Computed values

We ran r2SCAN+rVV10 on a free-standing (110) film of 6 cation layers cut from tetragonal (P42/nmc) HfO2 (indexed on a 3.6 × 3.6 × 5.2 Å cell, with 1 × (O replaced by 2 Cl) on each face per 26 Å² cell) (remark: not checked against measurements; the film left that phase as it relaxed, and what it became depends on the search; the bare film was held to its symmetry) and found that its E$_{sub}$ per substitution of 2 Cl for one O on the pristine slab, using HCl and producing H$_{2}$O (negative when energetically favoured) is -2.198 eV.
When a freestanding (111)-oriented Hf$_{0.5}$Zr$_{0.5}$O$_{2}$ thin film 5 cation layers thick, cut from the ferroelectric orthorhombic Pca2_1 phase (polar axis c, Hf and Zr in alternate planes, at -3% biaxial strain, with 1 × (OH⁻ added on the positive face and H⁺ added on the negative face) per 43 Å² cell) is calculated with r2SCAN on r2SCAN+rVV10 geometries (remark: not checked against measurements; rough, as the bare film leaves this phase), the energy of reaction of the pristine film with H$_{2}$O, per charge pair formed on its faces (negative if exothermic) is -1.514 eV.